formula & system & functional & remark & result \\
\hline
intact C-O bond near the SiO$_{2}$/4H-SiC interface on the (1$\bar{1}$00) face & 0.4 Å into the amorphous SiO2 from interface 1, total charge 0, reaction: C-O + H2 → C-H + H-O & hybrid DFT (HSE06) & one path at one site in one model; may include a change elsewhere in the stack; not checked against measurements & forward activation energy 2.54 eV; reverse barrier 4.16 eV; reaction energy ΔE$_{r}$ (E$_{FS}$ − E$_{IS}$) -1.61 eV \\
Si₂Ge≡Ge• centre near the SiO$_{2}$/relaxed Si$_{0.75}$Ge$_{0.25}$(001) interface & 1.4 Å into the Si0.75Ge0.25 from interface 1, total charge 0, reaction: Ge• + HF → Ge-F + H & HISS & one path at one site in one model; the released atom ends up bonded, not free; not checked against measurements & forward activation energy 1.98 eV; reverse barrier 1.30 eV; reaction energy ΔE$_{r}$ (E$_{FS}$ − E$_{IS}$) 0.68 eV \\
an O vacancy near the interface of orthorhombic HfO2(100) on amorphous SiO2 & 1.9 Å into the amorphous SiO2 from interface 1, total charge 0, reaction: Si-Si + H2O → Si-OH + H-Si & HISS & one path at one site in one model; the bonds that change differ from those named; not checked against measurements & forward activation energy 2.37 eV; reverse barrier 1.97 eV; reaction energy ΔE$_{r}$ (E$_{FS}$ − E$_{IS}$) 0.41 eV \\
an O vacancy near the interface of HfSiO4 on Si(001) & 7.1 Å into the amorphous HfSiO4 from interface 1, the upper (001) face of Si against HfSiO4, total charge 0, reaction: the O vacancy + H2 → 2 H on its cations & HISS & one path at one site in one model; not checked against measurements & forward activation energy 0.70 eV; reverse barrier 1.39 eV; reaction energy ΔE$_{r}$ (E$_{FS}$ − E$_{IS}$) -0.69 eV \\
SiO$_{2}$ layer on Si(001) & Si dangling bond (backed by three Si, a centre of the Pb family) near the interface, 0.9 Å into the Si from interface 1, total charge 0, reaction: Si-H + H′2 → Si-H′ + HH′ & r²SCAN+rVV10 & one path at one site in one model; the same calculation in HSE06 missed its lab check & forward activation energy 2.64 eV; reverse barrier 2.49 eV; reaction energy ΔE$_{r}$ (E$_{FS}$ − E$_{IS}$) 0.15 eV \\
dangling bond on a Si atom with two Si-Ge bonds and one Si-O bond near the interface of a HfO$_{2}$/SiO$_{2}$ gate stack on Si$_{0.75}$Ge$_{0.25}$(001) pseudomorphically strained to Si & 0.4 Å into the Si0.75Ge0.25 from interface 4, the lower (001) face of Si0.75Ge0.25 against SiO2, total charge 0, reaction: Si-F → bare Si + F in a nearby bond & DFT (r2SCAN) & one path at one site in one model; the bonds that change differ from those named; not checked against measurements & forward activation energy 2.49 eV; reverse barrier 0.68 eV; reaction energy ΔE$_{r}$ (E$_{FS}$ − E$_{IS}$) 1.82 eV \\
AsGaIn≡As• centre near the interface of Al$_{2}$O$_{3}$ on As-terminated In$_{0.5}$Ga$_{0.5}$As(001) & 1.4 Å into the In0.5Ga0.5As from interface 2, the lower As-terminated (001) face of In0.5Ga0.5As against Al2O3, total charge 0, reaction: among the atoms of As-H + HCl, a step that breaks As-H, As-H and Ga-As and forms As-As and H-H & RPBE & one path at one site in one model; a more direct path may be much lower; not checked against measurements & forward activation energy 1.49 eV; reverse barrier 0.77 eV \\
regular near-interface Ge–Ge bond in GeO$_{2}$/Ge(001) model 2 & 0.0 Å into the Ge from interface 1, total charge 0, reaction: Ge-Ge + H2O → Ge-OH + H-Ge & r²SCAN+rVV10 & one path at one site in one model; the bonds that change differ from those named; not checked against measurements & forward activation energy 1.73 eV; reverse barrier 0.98 eV; reaction energy ΔE$_{r}$ (E$_{FS}$ − E$_{IS}$) 0.75 eV \\